| formula | symmetry | system | functional | result |
|---|---|---|---|---|
| IrAlPdO6 | P-31c, No. 163 | 193Ir Mössbauer spectrum | r2SCAN meta-GGA | iridium quadrupole splitting Δ 2.03 mm/s; principal EFG component V_zz at the Ir site 13.2 ×10²¹ V/m²; iridium electric field gradient (EFG) asymmetry parameter 0.00 |
| IrCo2Mo | Cmcm, No. 63 | 193Ir Mössbauer spectrum | r2SCAN meta-GGA | iridium quadrupole splitting Δ -0.57 mm/s; principal EFG component V_zz at the Ir site -3.73 ×10²¹ V/m²; iridium electric field gradient (EFG) asymmetry parameter 0.02 |
| Au2AgPt | Cmmm, No. 65 | 197Au Mössbauer spectrum | r2SCAN meta-GGA | gold quadrupole splitting Δ 1.33 mm/s; principal EFG component V_zz at the Au site 11.3 ×10²¹ V/m²; gold electric field gradient (EFG) asymmetry parameter 0.83 |
| Sr2Pt3AuAl4 | P-4m2 | 197Au Mössbauer spectrum | r2SCAN meta-GGA | gold quadrupole splitting Δ 1.99 mm/s; principal EFG component V_zz at the Au site 18.8 ×10²¹ V/m²; gold electric field gradient (EFG) asymmetry parameter 0.00 |
| MgAuZn2 | I-4m2 | 197Au Mössbauer spectrum | r2SCAN meta-GGA | gold quadrupole splitting Δ -0.50 mm/s; principal EFG component V_zz at the Au site -4.73 ×10²¹ V/m²; gold electric field gradient (EFG) asymmetry parameter 0.00 |
| MgZrAuIn | Pmmm | 197Au Mössbauer spectrum | r2SCAN meta-GGA | gold quadrupole splitting Δ 1.52 mm/s; principal EFG component V_zz at the Au site 13.4 ×10²¹ V/m²; gold electric field gradient (EFG) asymmetry parameter 0.65 |
| Zn3Au2Pd4 | C2/m, No. 12 | 197Au Mössbauer spectrum | r2SCAN meta-GGA | gold quadrupole splitting Δ -0.22 mm/s; principal EFG component V_zz at the Au site -1.99 ×10²¹ V/m²; gold electric field gradient (EFG) asymmetry parameter 0.37 |
| In6IrRh5 | P2/m, No. 10 | 193Ir Mössbauer spectrum | r2SCAN meta-GGA | iridium quadrupole splitting Δ 0.97 mm/s; principal EFG component V_zz at the Ir site 6.22 ×10²¹ V/m²; iridium electric field gradient (EFG) asymmetry parameter 0.24 |
| Ba3Lu2IrO9 | P-3m1 | 193Ir Mössbauer spectrum | r2SCAN meta-GGA | iridium quadrupole splitting Δ 0.25 mm/s; principal EFG component V_zz at the Ir site 1.59 ×10²¹ V/m²; iridium electric field gradient (EFG) asymmetry parameter 0.37 |
| IrTeSe4 | C2/m | 193Ir Mössbauer spectrum | r2SCAN+rVV10 | iridium quadrupole splitting Δ 1.56 mm/s; principal EFG component V_zz at the Ir site 9.16 ×10²¹ V/m²; iridium electric field gradient (EFG) asymmetry parameter 0.82 |
| Zr3Au2Al7 | R-3m | 197Au Mössbauer spectrum | r2SCAN meta-GGA | gold quadrupole splitting Δ -1.05 mm/s; principal EFG component V_zz at the Au site -9.93 ×10²¹ V/m²; gold electric field gradient (EFG) asymmetry parameter 0.00 |
| AuNi6Fe2 | C2/m, No. 12 | 197Au Mössbauer spectrum | r2SCAN meta-GGA | gold quadrupole splitting Δ 0.71 mm/s; principal EFG component V_zz at the Au site 5.97 ×10²¹ V/m²; gold electric field gradient (EFG) asymmetry parameter 0.86 |